wurtzite GaN with Sc on 33.3% of the cation sites, (0001) film at +2% biaxial strain, one quasi-random Ga32Sc16N48 cell, single domain | DFT (LDA) (remark: not checked against measurements) | elastic constant C11 273 GPa | elastic constant C12 134 GPa | elastic constant C13 122 GPa | elastic constant C33 185 GPa | elastic constant C44 86 GPa
Pca2₁ HfO2 with Y on 6.25% and Ta on 6.25% of the cation sites, single-domain (001) epitaxial film at -2% in-plane biaxial strain, single Hf28Y2Ta2O64 SQS, 1 ∥ long axis, 3 ∥ polarization defined relative to the fluorite phase | DFT-r2SCAN (remark: not checked against measurements) | elastic constant C11 457 GPa | elastic constant C22 422 GPa | elastic constant C33 431 GPa | elastic constant C23 154 GPa | elastic constant C13 141 GPa | elastic constant C12 197 GPa
polar orthorhombic (Pca21) ZrO2 with Ti on 6.25% of the cation sites, (001) film at -3% biaxial strain, one quasi-random Zr30Ti2O64 cell, single domain, axis 1 the long one and 3 along the polarization as counted from fluorite | DFT-r2SCAN (remark: not checked against measurements) | elastic constant C11 453 GPa | elastic constant C22 384 GPa | elastic constant C33 412 GPa | elastic constant C23 156 GPa | elastic constant C13 136 GPa | elastic constant C12 204 GPa
polar Pca2₁ Hf0.5Zr0.5O2 containing Er on 6.25% of cation sites together with compensating O-site vacancies on 1.56% of O sites, single-domain (111) epitaxial film at 0% in-plane biaxial strain, single Hf15Zr15Er2O63 SQS, 1 ∥ long axis, 3 ∥ polarization defined relative to the fluorite phase | r2SCAN+rVV10 (remark: not checked against measurements) | elastic constant C11 377 GPa | elastic constant C22 388 GPa | elastic constant C33 383 GPa | elastic constant C23 128 GPa | elastic constant C13 117 GPa | elastic constant C12 151 GPa
polar orthorhombic (Pca2_1) Hf0.5Zr0.5O2, La on 6.25% of cation sites, Si on 3.12% of cation sites, compensating O vacancies on 1.56% of O sites, σ = 0, Zr15Hf14La2SiO63 SQS (one configuration), monodomain, direction 1 = longest axis, direction 3 = +P defined from the fluorite structure | DFT (LDA) (remark: not checked against measurements) | elastic constant C11 345 GPa | elastic constant C22 350 GPa | elastic constant C33 350 GPa | elastic constant C23 130 GPa | elastic constant C13 130 GPa | elastic constant C12 140 GPa
La-substituted wurtzite Al0.83Sc0.17N (4.17% cation-site substitution), zero stress, single Al38Sc8La2N48 SQS, monodomain state | r2SCAN+rVV10 (remark: not checked against measurements) | elastic constant C11 319 GPa | elastic constant C12 142 GPa | elastic constant C13 121 GPa | elastic constant C33 282 GPa | elastic constant C44 95 GPa
wurtzite Al0.75Sc0.25N with B on 8.33% of the cation sites, stress-free, one quasi-random Al32Sc12B4N48 cell, single domain | DFT-r2SCAN (remark: not checked against measurements) | elastic constant C11 303 GPa | elastic constant C12 137 GPa | elastic constant C13 121 GPa | elastic constant C33 248 GPa | elastic constant C44 101 GPa
Ga-substituted wurtzite Al0.75Sc0.25N (8.33% cation-site substitution), (0001) film, -2% biaxial strain, one Al32Sc12Ga4N48 SQS, single-domain | r2SCAN+rVV10 (remark: not checked against measurements) | elastic constant C11 351 GPa | elastic constant C12 167 GPa | elastic constant C13 133 GPa | elastic constant C33 308 GPa | elastic constant C44 90 GPa